Compound; System; Theory; Remark; Result
an α-In2Se3-type monolayer of AlInSSe2 (Se-Al-S-In-Se from the bottom); the polar form is the one with its fourfold metal below, in the reversed form with its fourfold metal above, on the polar form's lattice; GGA-PBEsol; not checked against measurements; "total energy referenced to the polar state 168.60 meV per 5-atom cell; out-of-plane electrostatic potential difference Δφ, vacuum above minus below 1.641 V"
α-In2Se3-type monolayer of In2SeTe2 (Te-In-Se-In-Te from the bottom); lowest-energy structure from a 3×1 supercell search, polar-phase lattice, space group C2; r²SCAN+rVV10; "not checked against measurements; only roughly relaxed, and may have returned to the polar or another known form"; "total energy referenced to the polar state 49.00 meV per 5-atom cell; magnitude of the potential step across it 0.02 V; vertical centre-to-centre distance between the highest and lowest atoms 7.36 Å"
an α-In2Se3-type monolayer of In2SSe2 (Se-In-S-In-Se from the bottom); lowest form kept from a search in a 1×2 cell, on the polar form's lattice, space group P3m1; r²SCAN+rVV10; "not checked against measurements; only roughly relaxed, and may have returned to the polar or another known form"; "total energy referenced to the polar state 0.00 meV per 5-atom cell; magnitude of the potential step across it 1.50 V; vertical centre-to-centre distance between the highest and lowest atoms 6.56 Å"
AlInTe3 quintuple layer of α-In2Se3 type (Te-In-Te-Al-Te from the top); the polar form is the one with its fourfold metal below, in a form with sixfold metals and the middle anion off-centre, on the polar form's lattice; DFT-LDA; "not checked against measurements; the gap closes away from the polar form, so it's sensitive to the k-mesh"; total energy referenced to the polar state -0.80 meV per 5-atom cell